{"formula": "3R-MoSSe", "sg": "R3m", "case": "+2% uniaxial strain along [11-20], other dimensions held", "xc": "PBE+D3(BJ)", "hole mass (harmonic mean over directions) [m_e]": 0.728, "energy relative to the unstrained cell [meV/atom]": 4.299, "uniaxial stress, positive in tension [GPa]": 3.881}
{"formula": "θ-alumina", "case": "+4.5% equibiaxial strain in (001), other strain components zero", "xc": "PBE", "electron effective mass [electron masses]": 0.34}
{"formula": "SnCr3O8", "sg": "#12", "xc": "LDA", "volume [Å³ per atom]": 9.7}
{"formula": "ordered Na0.5Li0.5GaSe2", "sg": "#20", "case": "under uniaxial strain of +1% in the [010] direction", "xc": "PBE", "electron effective mass [electron masses]": 0.26}
{"formula": "PbGeSi4N8", "sg": "#6", "xc": "HSEsol", "calculated smallest direct gap [eV]": 2.980}
{"formula": "SnMgO2", "sg": "#156", "xc": "PBEsol", "density [g/cm³]": 4.788, "mean distance to the nearest neighbour [Å]": 2.055, "lattice constant a [Å]": 3.322, "lattice constant c [Å]": 6.349, "mean distance from the Sn site to its 4 nearest neighbours [Å]": 2.354}
{"formula": "B5NP2As2", "sg": "#160", "xc": "HSE03", "calculated band gap [eV]": 0.60}
{"formula": "ordered In0.75Ga0.25Se", "sg": "#6", "xc": "LDA", "calculated band gap [eV]": 0.21}